Relaxed structures from a DFT study of interstitial N at the threading mixed (a+c) dislocation in AlN (P63mc)

They can include metastable forms and reference structures, such as a clean host or a free molecule. Learned potentials proposed many of the starting structures, and made any amorphous part.

The defect in the dipole's cell (Al336N337, charge -3), relaxed in r2SCAN:
673
Lattice="18.421 -18.8895 1.8583 18.7425 18.8895 -2.6399 0 0 9.9566" pbc="T T T"
N 21.316 8.984 -1.517
N 16.738 11.705 -1.483
N 22.9 11.654 -1.528
Al 27.493 7.231 -1.37
N 19.837 11.703 -1.409
N 21.608 14.379 -1.262
Al 25.94 9.848 -1.244
Al 13.489 9.958 -1.206
N 18.598 14.441 -1.232
Al 24.443 7.201 -1.062
N 15.68 14.391 -1.06
Al 26.083 4.565 -1.028
Al 15.11 7.21 -1.017
Al 16.66 9.913 -0.953
Al 22.877 9.87 -0.984
Al 24.463 12.517 -0.999
Al 18.265 7.216 -0.889
Al 21.373 7.203 -0.905
Al 19.784 9.903 -0.885
Al 15.187 12.628 -0.898
N 20.443 17.115 -0.946
N 17.382 17.212 -0.921
Al 27.898 1.999 -0.816
Al 16.838 4.521 -0.805
Al 19.966 4.521 -0.773
Al 23.049 4.515 -0.84
Al 18.29 12.632 -0.789
Al 21.406 12.576 -0.808
Al 31.355 1.286 -0.743
Al 24.851 1.836 -0.691
Al 34.505 1.075 -0.647
Al 18.682 1.826 -0.585
Al 21.771 1.82 -0.613
Al 20.135 15.299 -0.546
Al 17.143 15.375 -0.506
Al 26.67 -0.833 -0.447
N 31.916 4.717 -0.214
Al 18.959 18.043 -0.242
Al 9.446 0.451 -0.064
Al 33.431 3.733 -0.063
Al 28.517 -3.538 -0.041
N 7.099 4.4 -0.017
Al 6.559 0.775 0.066
Al 3.503 0.872 0.078
Al 13.177 -3.68 0.252
N 8.83 7.067 0.279
Al 30.268 -6.183 0.372
Al 5.433 3.533 0.394
N 29.04 4.602 0.409
N 10.389 9.861 0.398
N 10.379 4.25 0.471
N 27.461 7.231 0.511
Al 8.624 3.426 0.601
N 11.965 7.089 0.624
N 25.907 9.871 0.641
Al 11.766 -6.375 0.734
N 8.727 -4.673 0.655
Al 7.192 6.194 0.69
N 13.513 9.915 0.714
N 7.175 -7.282 0.816
Al 30.628 3.749 0.804
N 24.426 7.205 0.825
N 26.071 4.55 0.853
Al 29.048 6.36 0.944
N 15.129 7.184 0.896
N 22.857 9.886 0.909
N 24.419 12.556 0.89
Al 10.256 -9.026 1.009
Al 10.277 -3.883 1.023
N 13.681 4.402 0.953
Al 10.365 6.112 1.022
N 18.276 7.205 1.016
N 21.373 7.202 0.992
N 16.672 9.911 0.959
N 19.782 9.91 1.017
N 15.148 12.597 0.99
Al 32.694 -3.186 1.083
N 27.906 1.94 1.077
N 16.858 4.495 1.103
N 19.98 4.507 1.128
N 23.054 4.506 1.054
Al 11.934 8.959 1.148
Al 27.481 8.987 1.073
N 18.281 12.64 1.124
N 21.379 12.601 1.092
Al 8.745 -6.423 1.227
N 5.843 -4.582 1.187
N 32.812 -1.257 1.165
N 31.332 1.57 1.159
N 24.859 1.817 1.209
N 29.601 -0.562 1.302
N 34.551 1.183 1.263
N 12.503 1.607 1.329
N 15.606 1.763 1.311
N 18.699 1.805 1.317
N 21.785 1.803 1.287
Al 25.999 6.331 1.334
Al 13.494 11.768 1.295
Al 27.658 3.729 1.411
Al 13.558 6.257 1.399
Al 15.069 9.028 1.437
Al 24.413 8.977 1.392
N 20.056 15.336 1.358
N 16.997 15.43 1.375
N 7.81 -1.975 1.515
N 20.515 -0.902 1.519
N 23.597 -0.902 1.488
N 26.675 -0.855 1.455
Al 12.161 3.439 1.533
N 4.756 -1.836 1.625
N 11.322 -1.335 1.642
N 14.35 -0.993 1.641
N 17.433 -0.912 1.567
Al 24.634 3.624 1.643
Al 16.716 6.32 1.589
Al 19.845 6.314 1.636
Al 22.938 6.303 1.554
Al 18.22 9.016 1.584
Al 21.331 8.994 1.565
Al 16.684 11.721 1.613
Al 22.908 11.651 1.56
Al 15.317 14.45 1.589
N 22.334 -14.388 1.717
N 19.23 -14.316 1.742
Al 7.396 -3.755 1.75
N 19.226 -3.605 1.748
N 22.311 -3.615 1.707
N 25.424 -3.598 1.742
Al 34.418 -0.624 1.699
Al 15.324 3.587 1.711
Al 21.559 3.612 1.749
Al 19.817 11.702 1.661
N 18.921 18.088 1.655
Al 31.346 -0.412 1.791
N 9.42 0.481 1.798
Al 26.467 0.973 1.847
Al 18.456 3.619 1.771
N 33.409 3.841 1.813
Al 21.557 14.36 1.83
N 16.176 -14.239 1.913
N 20.939 -11.68 1.877
N 24.078 -11.748 1.92
N 22.541 -9.023 1.92
N 20.925 -6.312 1.864
N 24.041 -6.33 1.874
N 16.166 -3.626 1.872
N 28.623 -3.501 1.878
Al 23.374 0.913 1.92
Al 29.492 1.298 1.861
Al 18.466 14.417 1.882
Al 18.844 -17.953 1.964
N 17.846 -11.626 1.994
N 25.68 -9.053 2.018
N 19.43 -8.982 1.965
N 17.838 -6.296 1.968
N 27.188 -6.295 1.997
Al 4.42 -3.644 2.003
N 6.573 0.815 1.956
Al 14.129 0.838 2.011
N 3.532 0.905 1.978
Al 17.198 0.904 1.988
Al 20.283 0.911 1.965
Al 33.035 2.068 2.039
N 13.151 -3.756 2.117
Al 25.201 -1.772 2.15
Al 28.324 -1.664 2.129
Al 20.394 17.089 2.133
Al 20.738 -15.289 2.227
N 16.348 -8.961 2.153
N 14.776 -6.333 2.204
Al 19.015 -1.795 2.203
Al 22.1 -1.798 2.162
Al 11.179 0.521 2.183
Al 17.345 17.174 2.184
Al 17.68 -15.226 2.316
N 14.783 -11.579 2.286
N 30.38 -6.209 2.299
Al 15.946 -1.817 2.288
Al 9.492 -1.488 2.347
Al 6.36 -1.019 2.296
N 5.459 3.568 2.301
Al 22.474 -12.619 2.426
Al 20.798 -4.503 2.363
Al 23.907 -4.504 2.359
Al 27.08 -4.441 2.442
Al 12.901 -1.967 2.408
Al 3.272 -0.916 2.358
Al 19.379 -12.568 2.466
Al 20.981 -9.899 2.512
Al 24.098 -9.939 2.535
N 13.268 -8.963 2.481
Al 19.4 -7.193 2.526
Al 22.496 -7.213 2.473
Al 25.633 -7.209 2.54
Al 17.733 -4.497 2.457
N 8.641 3.43 2.493
Al 17.902 -9.868 2.637
N 11.715 -6.34 2.612
N 30.46 3.735 2.593
N 7.214 6.207 2.598
Al 16.323 -12.518 2.674
N 11.732 -11.593 2.713
Al 27.235 -9.97 2.711
Al 16.344 -7.192 2.71
Al 14.717 -4.547 2.669
Al 8.199 1.591 2.657
Al 5.12 1.742 2.669
Al 2.044 1.815 2.679
Al 28.781 -7.148 2.75
Al 30.384 -4.34 2.805
N 10.15 -3.662 2.793
N 28.971 6.35 2.826
N 8.824 8.892 2.765
Al 14.845 -9.841 2.913
N 10.207 -8.997 2.889
N 32.208 -3.421 2.928
Al 31.973 4.653 2.881
N 10.417 6.106 2.944
Al 13.296 -7.207 3.037
Al 7.098 4.366 3.046
N 27.428 8.971 2.957
Al 13.308 -12.473 3.095
N 8.692 -6.366 3.106
Al 11.707 -4.557 3.125
N 11.967 8.935 3.066
N 25.938 6.304 3.221
N 13.526 11.761 3.208
Al 11.79 -9.861 3.304
N 27.547 3.661 3.279
N 13.589 6.234 3.309
Al 8.799 7.067 3.34
N 15.093 9.015 3.349
N 24.374 8.963 3.282
N 12.145 3.443 3.426
N 22.894 6.281 3.449
Al 10.264 -7.256 3.478
N 24.561 3.588 3.536
Al 29.138 4.585 3.53
N 16.715 6.301 3.494
N 19.82 6.298 3.536
N 18.221 9.015 3.488
N 21.313 8.987 3.462
Al 10.356 9.874 3.455
N 16.704 11.747 3.522
N 22.893 11.658 3.451
N 15.267 14.488 3.513
N 7.294 -3.668 3.616
N 34.373 -0.638 3.554
N 31.344 -0.432 3.633
N 15.305 3.562 3.617
N 21.508 3.582 3.649
Al 10.417 4.288 3.555
Al 27.505 7.215 3.607
N 19.826 11.711 3.564
N 26.4 0.931 3.749
N 29.452 1.237 3.724
N 18.422 3.593 3.674
Al 11.948 7.121 3.687
Al 25.943 9.842 3.734
N 21.562 14.383 3.723
Al 8.842 -4.633 3.774
N 23.313 0.876 3.82
Al 13.487 9.952 3.792
N 18.457 14.442 3.775
N 18.88 -17.91 3.871
Al 7.222 -7.27 3.913
N 4.346 -3.598 3.896
N 14.102 0.802 3.906
N 17.161 0.87 3.886
N 20.234 0.878 3.865
N 33.035 2.092 3.905
Al 24.447 7.199 3.917
N 25.151 -1.812 4.05
N 28.274 -1.716 4.03
Al 32.754 -1.47 3.987
Al 13.657 4.455 4.014
Al 26.093 4.56 3.954
Al 15.111 7.213 3.962
Al 16.644 9.934 4.033
Al 22.876 9.871 3.994
Al 24.46 12.515 3.981
Al 15.114 12.702 4.027
N 20.41 17.117 4.032
N 20.762 -15.256 4.13
N 18.968 -1.828 4.1
N 22.051 -1.831 4.061
N 11.16 0.549 4.057
Al 23.05 4.516 4.139
Al 18.261 7.223 4.09
Al 21.373 7.205 4.074
Al 19.781 9.908 4.093
N 17.335 17.197 4.073
N 17.696 -15.169 4.211
N 15.902 -1.856 4.183
N 9.435 -1.381 4.248
N 6.306 -0.965 4.198
Al 27.879 1.993 4.206
Al 16.838 4.523 4.173
Al 19.966 4.523 4.206
Al 18.283 12.624 4.207
Al 21.398 12.576 4.175
N 22.483 -12.597 4.327
Al 5.843 -4.604 4.287
N 17.685 -4.525 4.349
N 20.755 -4.527 4.26
N 23.861 -4.535 4.258
N 27.01 -4.498 4.336
N 12.881 -2.022 4.286
N 3.224 -0.869 4.257
Al 31.33 1.366 4.254
Al 24.846 1.836 4.292
N 19.38 -12.539 4.361
N 20.969 -9.891 4.41
N 24.095 -9.942 4.441
N 19.367 -7.201 4.421
N 22.47 -7.227 4.375
Al 29.636 -0.544 4.449
Al 34.499 1.064 4.374
Al 12.504 1.68 4.399
Al 15.591 1.799 4.386
Al 18.682 1.826 4.394
Al 21.77 1.82 4.366
Al 20.059 15.303 4.426
Al 16.874 15.372 4.392
N 17.878 -9.854 4.527
N 25.61 -7.241 4.453
Al 26.677 -0.832 4.536
N 8.151 1.654 4.548
Al 17.402 -16.97 4.604
N 16.311 -12.479 4.558
N 16.298 -7.201 4.598
N 14.652 -4.581 4.552
N 30.209 -4.455 4.636
Al 7.751 -2.049 4.615
Al 17.421 -0.887 4.644
Al 20.503 -0.885 4.596
Al 23.59 -0.885 4.566
N 5.085 1.788 4.567
N 2.009 1.859 4.579
N 28.762 -7.215 4.663
Al 4.714 -1.868 4.704
Al 11.292 -1.215 4.739
Al 14.338 -0.948 4.717
N 31.884 4.718 4.738
Al 18.909 18.031 4.744
Al 22.35 -14.416 4.793
Al 19.262 -14.348 4.83
N 14.805 -9.836 4.797
Al 19.219 -3.588 4.827
Al 22.3 -3.6 4.781
Al 25.412 -3.588 4.801
N 13.237 -7.229 4.92
Al 20.922 -6.3 4.942
Al 24.027 -6.315 4.947
Al 28.575 -3.539 4.938
Al 9.446 0.451 4.914
Al 33.408 3.742 4.919
Al 16.223 -14.279 5.011
N 13.264 -12.455 4.967
Al 24.071 -11.757 4.99
Al 20.95 -11.692 4.957
Al 19.44 -8.981 5.047
Al 22.537 -9.019 4.995
N 11.62 -4.634 4.993
Al 16.167 -3.601 4.957
Al 6.56 0.775 5.045
N 7.098 4.398 4.96
Al 17.877 -11.643 5.081
Al 25.66 -9.046 5.084
Al 17.845 -6.285 5.053
Al 27.154 -6.277 5.076
Al 3.505 0.873 5.06
N 11.741 -9.872 5.186
Al 16.373 -8.964 5.243
Al 13.177 -3.681 5.23
Al 14.797 -6.316 5.299
N 8.826 7.06 5.254
Al 14.832 -11.607 5.383
N 10.205 -7.282 5.358
Al 30.287 -6.207 5.369
Al 5.433 3.532 5.372
N 10.38 4.251 5.449
N 29.052 4.576 5.386
N 10.374 9.841 5.364
N 27.463 7.224 5.484
Al 13.31 -8.984 5.576
N 8.72 -4.675 5.635
Al 31.975 -3.544 5.559
Al 8.624 3.425 5.579
N 11.967 7.095 5.603
N 25.908 9.868 5.618
Al 11.765 -6.377 5.713
Al 7.189 6.19 5.667
N 13.518 9.944 5.706
Al 11.792 -11.628 5.821
N 7.173 -7.285 5.794
N 32.764 -1.572 5.823
N 26.086 4.535 5.836
N 24.431 7.2 5.804
Al 30.635 3.705 5.851
N 13.681 4.404 5.931
Al 29.047 6.34 5.916
N 15.128 7.192 5.875
N 16.659 9.938 5.936
N 22.859 9.884 5.887
N 24.42 12.553 5.868
Al 10.257 -9.03 5.988
Al 10.273 -3.887 6.002
N 31.227 1.867 6.032
N 23.057 4.504 6.032
Al 10.365 6.114 6
N 18.272 7.214 5.993
N 21.374 7.202 5.97
Al 27.482 8.98 6.049
N 19.783 9.911 5.993
N 15.148 12.765 5.961
N 27.942 1.897 6.092
N 16.857 4.498 6.081
N 19.98 4.509 6.106
Al 11.934 8.972 6.127
N 18.292 12.637 6.108
N 21.38 12.598 6.072
Al 8.743 -6.426 6.207
N 5.827 -4.581 6.168
N 24.863 1.813 6.189
N 29.639 -0.632 6.319
N 34.461 1.116 6.263
N 12.502 1.608 6.307
N 15.605 1.765 6.289
N 18.698 1.806 6.295
N 21.784 1.804 6.266
Al 26.006 6.321 6.311
Al 13.488 11.846 6.267
N 20.061 15.34 6.32
N 16.973 15.4 6.308
N 26.649 -0.861 6.43
Al 27.682 3.697 6.398
Al 13.559 6.261 6.377
Al 15.066 9.041 6.417
Al 24.416 8.973 6.37
N 17.365 -16.941 6.5
N 7.804 -1.976 6.493
N 17.43 -0.912 6.544
N 20.509 -0.901 6.497
N 23.584 -0.902 6.465
Al 12.161 3.441 6.511
Al 22.94 6.301 6.532
Al 21.331 8.993 6.543
Al 22.91 11.649 6.539
N 4.741 -1.836 6.604
N 11.322 -1.334 6.621
N 14.349 -0.992 6.619
Al 34.233 -0.749 6.613
Al 24.64 3.62 6.62
Al 16.714 6.325 6.567
Al 19.843 6.318 6.613
Al 18.213 9.029 6.559
Al 19.819 11.699 6.649
Al 16.663 11.767 6.57
N 18.905 18.081 6.638
N 22.333 -14.389 6.696
N 19.227 -14.317 6.723
Al 7.385 -3.756 6.729
N 19.218 -3.605 6.725
N 22.287 -3.616 6.681
N 25.352 -3.611 6.701
Al 15.324 3.589 6.688
Al 18.456 3.621 6.748
Al 21.56 3.612 6.727
N 20.919 -6.314 6.843
N 16.163 -3.626 6.849
N 28.365 -3.555 6.791
N 9.418 0.48 6.777
Al 26.477 0.962 6.828
Al 29.616 1.183 6.821
N 33.397 3.841 6.797
Al 18.473 14.427 6.818
Al 21.558 14.363 6.8
N 16.169 -14.238 6.893
N 24.074 -11.754 6.898
N 20.936 -11.682 6.856
N 19.427 -8.983 6.943
N 22.536 -9.028 6.898
N 17.835 -6.297 6.947
N 24.025 -6.338 6.854
N 6.567 0.814 6.934
Al 20.282 0.912 6.943
Al 23.374 0.912 6.898
Al 15.362 14.581 6.938
Al 18.85 -17.953 6.954
N 17.843 -11.627 6.972
N 25.669 -9.067 6.994
N 27.149 -6.324 6.989
Al 4.394 -3.645 6.981
N 31.074 -3.204 7.003
Al 31.225 -1.437 6.956
Al 14.128 0.839 6.989
N 3.519 0.902 6.957
Al 17.197 0.905 6.965
Al 32.938 2.058 6.987
N 16.345 -8.962 7.131
N 13.151 -3.755 7.096
Al 22.09 -1.8 7.138
Al 25.179 -1.784 7.121
Al 28.268 -1.718 7.083
Al 20.385 17.087 7.105
Al 17.3 17.167 7.118
Al 20.737 -15.289 7.208
N 14.775 -6.333 7.183
Al 19.011 -1.794 7.18
Al 11.177 0.522 7.161
Al 17.673 -15.225 7.299
N 14.778 -11.58 7.265
N 30.313 -6.275 7.255
Al 20.784 -4.505 7.342
Al 23.862 -4.512 7.337
Al 15.944 -1.817 7.266
Al 9.49 -1.489 7.324
Al 6.351 -1.021 7.274
Al 3.251 -0.92 7.336
N 5.455 3.565 7.279
Al 19.376 -12.569 7.446
Al 22.471 -12.622 7.404
Al 17.728 -4.497 7.436
Al 26.94 -4.472 7.436
Al 12.9 -1.967 7.385
Al 20.977 -9.902 7.491
Al 24.09 -9.948 7.515
N 13.266 -8.964 7.459
Al 19.395 -7.195 7.505
Al 22.485 -7.221 7.454
Al 25.608 -7.234 7.529
N 8.639 3.428 7.47
Al 17.899 -9.869 7.615
N 11.714 -6.34 7.591
Al 14.715 -4.547 7.647
Al 8.195 1.589 7.635
Al 5.112 1.739 7.646
N 30.449 3.84 7.64
N 7.211 6.201 7.576
Al 16.319 -12.518 7.653
N 11.728 -11.592 7.696
Al 27.228 -9.983 7.688
Al 16.342 -7.193 7.688
Al 30.022 -4.395 7.726
Al 2.025 1.81 7.657
N 8.818 8.875 7.745
Al 28.754 -7.19 7.751
N 10.151 -3.662 7.77
N 28.951 6.383 7.798
Al 14.842 -9.842 7.891
N 10.206 -8.998 7.868
Al 31.982 4.685 7.876
N 10.417 6.102 7.922
N 27.423 8.981 7.935
Al 13.295 -7.207 8.015
Al 7.096 4.362 8.024
N 11.969 8.928 8.044
Al 13.3 -12.484 8.07
N 8.692 -6.367 8.084
Al 11.707 -4.556 8.103
N 25.934 6.308 8.2
N 13.549 11.786 8.186
Al 11.788 -9.862 8.285
N 27.541 3.672 8.262
N 13.59 6.231 8.287
Al 8.796 7.058 8.319
N 15.097 9.011 8.328
N 24.374 8.963 8.26
N 12.146 3.442 8.404
N 22.894 6.28 8.427
Al 10.35 9.849 8.442
Al 10.263 -7.257 8.457
N 34.323 -0.629 8.517
N 24.558 3.587 8.513
Al 10.417 4.286 8.533
Al 29.103 4.636 8.509
N 16.715 6.299 8.473
N 19.822 6.293 8.513
N 18.231 9.002 8.462
N 7.295 -3.669 8.593
N 31.363 -0.499 8.613
N 15.305 3.561 8.595
N 21.507 3.581 8.626
N 26.409 0.93 8.728
N 29.497 1.243 8.709
N 18.422 3.592 8.653
Al 11.95 7.116 8.663
Al 8.843 -4.633 8.751
N 20.234 0.878 8.844
N 23.315 0.878 8.799
N 18.853 -17.921 8.853
Al 7.224 -7.273 8.89
N 4.349 -3.599 8.871
N 14.102 0.802 8.884
N 17.161 0.87 8.864
N 33.009 2.092 8.884
N 22.045 -1.83 9.04
N 25.138 -1.81 9.027
N 28.247 -1.733 8.994
N 11.159 0.55 9.036
Al 13.658 4.454 8.992
N 20.755 -15.261 9.109
N 18.966 -1.827 9.079
N 17.68 -15.189 9.188
N 20.747 -4.528 9.24
N 23.836 -4.535 9.242
N 32.531 -3.151 9.241
N 15.902 -1.856 9.161
N 9.434 -1.381 9.224
Al 32.779 -1.414 9.243
N 6.304 -0.965 9.175
N 3.219 -0.871 9.234
N 22.481 -12.6 9.306
N 19.377 -12.546 9.34
Al 5.845 -4.605 9.263
N 17.683 -4.524 9.328
N 26.927 -4.49 9.346
N 12.881 -2.022 9.263
N 20.968 -9.894 9.389
N 24.093 -9.946 9.421
N 19.366 -7.202 9.4
N 22.467 -7.23 9.355
N 25.605 -7.249 9.437
Al 29.619 -0.568 9.379
Al 12.504 1.68 9.377
Al 15.591 1.799 9.364
N 16.312 -12.481 9.537
N 17.879 -9.855 9.506
N 14.652 -4.58 9.53
N 29.897 -4.599 9.535
Al 23.584 -0.882 9.544
N 8.15 1.653 9.525
N 5.084 1.788 9.545
Al 17.347 -17.002 9.569
N 16.299 -7.199 9.576
Al 7.751 -2.049 9.592
Al 17.42 -0.886 9.623
Al 20.5 -0.883 9.575
N 2.007 1.858 9.555
N 28.745 -7.279 9.659
Al 4.711 -1.869 9.679
Al 11.291 -1.214 9.715
Al 14.338 -0.947 9.695
Al 19.25 -14.358 9.805
Al 22.345 -14.419 9.771
N 14.808 -9.829 9.774
Al 19.215 -3.587 9.807
Al 22.287 -3.598 9.763
Al 25.372 -3.577 9.795
N 13.27 -12.436 9.946
Al 20.948 -11.696 9.935
N 13.238 -7.226 9.899
Al 20.921 -6.301 9.921
Al 24.027 -6.316 9.926
Al 16.167 -3.6 9.936
Al 16.216 -14.286 9.984
Al 24.069 -11.76 9.968
Al 19.44 -8.982 10.025
Al 22.537 -9.021 9.974
Al 17.845 -6.284 10.031
Al 27.169 -6.275 10.04
N 11.622 -4.633 9.97
Al 17.877 -11.645 10.059
Al 25.662 -9.049 10.064
N 11.74 -9.863 10.165
Al 16.375 -8.961 10.221
N 10.205 -7.279 10.336
Al 14.797 -6.315 10.277
Al 14.838 -11.598 10.359
Al 13.311 -8.981 10.554
Al 11.787 -11.622 10.791
N 17.366 -16.936 11.461
